Compound & Space group & Functional & Lattice thermal conductivity at 300 K by Slack's formula [W/(m K)] \\
\hline
Ni2AlO2(BO3) & Pbam & Slack's formula on r2SCAN+U's elastic constants & 6.0 \\
Pb2O3 (dilead trioxide) & P2_1/c & Slack's formula on r2SCAN+rVV10's elastic constants & 1.8 \\